Computed values

cubic AlP, C-for-P substitution (CP), charge -1 by GGA-PBEsol → C–Al interatomic distance (4 closest Al neighbours) 2.01 Å, C–Al bond-stretching force constant (4 nearest Al neighbours) 7.3 eV/Å²
zinc-blende AlAs [F-43m], C on As's site, charge -1 by r²SCAN → C–Al interatomic distance (4 closest Al neighbours) 2.02 Å, C–Al bond-stretching force constant (4 nearest Al neighbours) 7.0 eV/Å²